Simulation summary

Compound & Space group & System & Method & Result \\
\hline
LaB$_{6}$ & Pm$\bar{3}$m, No. 221 & Hf incorporated on the La sublattice, 1 of 4 replaced & DFT-PBEsol & DOS within ~0.4 eV of E$_{F}$ 0.141 states/eV per atom \\
SnS$_{2}$ & - & Se incorporated on the S sublattice in a sheet, 1 of 24 replaced & DFT-HSE06 & ionization potential 7.27 eV \\